DFT results

At the DD-RSH-CAM level, Mg on B's site in cubic BAs (F-43m) (remark: may be too deep; this method missed its lab check) shows a transition level above valence band (0/-1) of 0.51 eV and a transition level below conduction band (0/-1) of 1.29 eV.

At the HISS level, a lithium substitutional on gallium in wurtzite GaN (P6_3mc) (total spin moment of 2 μB in the 0 charge state and 1 μB in the -1 charge state) (remark: this method missed its lab check) shows a transition level above valence band (0/-1) of 0.99 eV and a transition level below conduction band (0/-1) of 3.06 eV. When GaN (P63mc) is measured, the defect level above the valence band is 0.75 eV (for Li, acceptor, approximate, from broad PL band assuming conduction band to acceptor recombination, photoluminescence). When GaN (wurtzite, P63mc) is measured, the defect level above the valence band is 0.75 eV (for Li, acceptor, Ga site).

At the r²SCAN with HSE06 band edges level, the chromium interstitial in rhombohedral BaTiO3 (R3m) (remark: a lower state may be missing; less sure for a partly filled d or f shell; an unsure finite-size correction; the carriers may be the host's own; a charge may not be stable; the host's gap is unsure) shows a transition level above valence band (+6/+5) of 0.42 eV and a transition level below conduction band (+6/+5) of 3.54 eV.

At the DFT-r2SCAN level, a sodium substitutional on hafnium in monoclinic HfO2 (overall spin moment 1 μB when the defect charge is 0, 0 μB when it is -1, metastable arrangement when it is 0) (remark: this method missed its lab check) shows a transition level above valence band (0/-1) of 0.31 eV and a transition level below conduction band (0/-1) of 4.27 eV.

According to DFT-HSE06, Be on Al's site in wurtzite AlN (P63mc) (remark: the host's gap may be too narrow; not checked against measurements) has a transition level above valence band (0/-1) of 1.00 eV and a transition level below conduction band (0/-1) of 4.59 eV.

At the r²SCAN+rVV10+SOC level, Co_i (intralayer) in free-standing monolayer 2H-WS2 (remark: the same atoms are lower as another defect; such values missed their lab check) shows a transition level above valence band (+2/+1) of -0.59 eV, a transition level below conduction band (+2/+1) of 2.30 eV, a transition level relative to the vacuum level (+2/+1) of -6.32 eV, a transition level above valence band (+1/0) of 0.04 eV, a transition level below conduction band (+1/0) of 1.67 eV and a transition level relative to the vacuum level (+1/0) of -5.68 eV.

According to DFT-HSE06, a boron substitutional on molybdenum in 2H-MoS2 (P6_3/mmc) (remark: not checked against measurements) has a transition level above valence band (0/-1) of 0.30 eV, a transition level below conduction band (0/-1) of 1.15 eV, a transition level above valence band (-1/-2) of 1.06 eV and a transition level below conduction band (-1/-2) of 0.39 eV.

At the DD-RSH-CAM level, Ir on In's site in bixbyite In2O3 (Ia-3) (on the 8a site with 6 O neighbours at a mean 2.18 Å) (remark: a lower state may be missing; spin-orbit coupling matters here, and is left out; less sure for a partly filled d or f shell; the host's gap may be too wide) shows a transition level above valence band (+2/+1) of 1.80 eV, a transition level below conduction band (+2/+1) of 1.87 eV, a transition level above valence band (+1/0) of 2.83 eV and a transition level below conduction band (+1/0) of 0.85 eV.

According to rev-vdW-DF2, Fe adatom on free-standing phosphorene (remark: the same atoms are lower as another defect; such values missed their lab check) has a transition level above valence band (+1/0) of -0.35 eV, a transition level below conduction band (+1/0) of 1.13 eV and a transition level relative to the vacuum level (+1/0) of -5.50 eV.

According to DFT-r2SCAN, an aluminum–oxygen divacancy in rhombohedral perovskite LaAlO3 (lowest-energy configuration for each charge state) (remark: not checked against measurements) has a transition level above valence band (-2/-3) of 3.92 eV.

At the dielectric-dependent range-separated hybrid r²SCAN level, V_Sn in free-standing monolayer SnS (puckered) (remark: one charge is never the lowest in HSE06 (negative U); an unsure charge correction; such values missed their lab check) shows a transition level above valence band (+2/+1) of 0.53 eV, a transition level below conduction band (+2/+1) of 2.56 eV and a transition level relative to the vacuum level (+2/+1) of -5.15 eV.

According to G0W0 from r²SCAN + r²SCAN relaxation energies, interstitial Zn in α-Si3N4 (P31c) (remark: a lower state may be missing; the guest may have taken a host atom's site; an unsure finite-size correction; the host's gap may be too narrow; not converged with the cell's size; not checked against measurements) has a transition level above valence band (0/-3) of 5.94 eV.

According to r²SCAN with HSE06 band edges, a germanium substitutional on yttrium in orthorhombic YF3 (remark: an unsure finite-size correction; the carriers may be the host's own; a charge may not be stable; the host's gap may be too narrow; this method missed its lab check) has a transition level above valence band (-2/-3) of 9.39 eV and a transition level below conduction band (-2/-3) of 0.86 eV.

At the DFT-HSE06 level, a defect pair of a boron substitutional on silicon and the hydrogen interstitial in α-quartz SiO2 (P3_221) (total spin moment of 1 μB in the -1 charge state and 0 μB in the -2 charge state) (remark: one charge is never the lowest (negative U); it has rearranged away from the named sites; the pair isn't bound at some charges) shows a transition level above valence band (-1/-2) of 5.50 eV and a transition level below conduction band (-1/-2) of 2.32 eV.

According to rev-vdW-DF2, Cu_Pt defect in a free-standing 1T-PtSe2 monolayer (remark: such values missed their lab check) has a transition level above valence band (-1/-2) of 2.01 eV, a transition level below conduction band (-1/-2) of -0.70 eV and a transition level relative to the vacuum level (-1/-2) of -3.85 eV.

According to r²SCAN+rVV10 with HSE06 band edges + a polaron self-interaction correction, a gallium substitutional on boron in h-BN (remark: may be too deep; the host's gap may be too narrow) has a transition level above valence band (+1/0) of 0.58 eV and a transition level below conduction band (+1/0) of 4.93 eV.

At the DD-RSH-CAM + a hydrogenic model with r²SCAN's band mass level, a copper substitutional on germanium in zinc-blende GeSi (remark: less sure for a partly filled d or f shell; this method missed its lab check) shows a transition level above valence band (0/-1) of 0.03 eV and a transition level below conduction band (0/-1) of 0.98 eV.

At the DD-RSH-CAM level, the tungsten interstitial in γ-InSe (remark: a lower state may be missing; spin-orbit coupling matters here, and is left out; less sure for a partly filled d or f shell; this method missed its lab check) shows a transition level above valence band (+3/+2) of 0.80 eV, a transition level below conduction band (+3/+2) of 0.65 eV, a transition level above valence band (+2/0) of 0.95 eV, a transition level below conduction band (+2/0) of 0.50 eV, a transition level above valence band (0/-1) of 1.26 eV and a transition level below conduction band (0/-1) of 0.19 eV.

At the DD-r²SCAN level, a defect pair of antisite carbon on the silicon sublattice and the hydrogen interstitial in 4H-SiC (lowest-energy configuration for each charge state) (remark: its two charges lie on unlike sites or axes; not checked against measurements) shows a transition level above valence band (+1/0) of 1.52 eV, a pressure coefficient of the transition level's height above the valence band (+1/0) of 5 meV/GPa and a pressure coefficient of the transition level's depth below the conduction band (+1/0) of -2 meV/GPa.

According to dielectric-dependent range-separated hybrid r²SCAN, Br on S's site in free-standing monolayer 1T-ZrS2 (remark: a shallow level, mostly set by the cell's size; depends on the cell's size; such values missed their lab check) has a transition level above valence band (+1/0) of 2.20 eV, a transition level below conduction band (+1/0) of 0.65 eV and a transition level relative to the vacuum level (+1/0) of -5.30 eV.

At the DFT-r2SCAN level, a defect pair of a hafnium substitutional on indium and the oxygen vacancy in InGaZnO4 (P2/m) (ordered cation sublattice, sites In(6 O, d̄ = 2.19 Å) and O(3 In + 1 Zn, d̄ = 2.12 Å), M = 1 μB at q = +2 and 0 μB at q = +1, metastable state for q = +2) (remark: one charge is never the lowest (negative U); the pair isn't bound at some charges; this method missed its lab check) shows a transition level above valence band (+2/+1) of 1.22 eV and a transition level below conduction band (+2/+1) of 0.57 eV.

According to DFT-HSE06, C_i (intralayer) in free-standing monolayer 1T-SnS2 (remark: such values missed their lab check) has a transition level above valence band (+2/+1) of 1.31 eV, a transition level below conduction band (+2/+1) of 1.22 eV and a transition level relative to the vacuum level (+2/+1) of -6.13 eV.

According to dielectric-dependent range-separated hybrid r²SCAN, a V_Mo+H_ad defect complex in freestanding 2H-MoTe2 (monolayer) (remark: such values missed their lab check) has a transition level above valence band (+2/+1) of -0.17 eV, a transition level below conduction band (+2/+1) of 2.07 eV and a transition level relative to the vacuum level (+2/+1) of -5.57 eV.

At the DFT-HSE06 level, the oxygen self-interstitial in beta-Ga2O3 (lowest-energy configuration for each charge state) (remark: not checked against measurements) shows a transition level above valence band (0/-2) of 3.30 eV, a pressure coefficient of the transition level's height above the valence band (0/-2) of 3 meV/GPa and a pressure coefficient of the transition level's depth below the conduction band (0/-2) of 43 meV/GPa.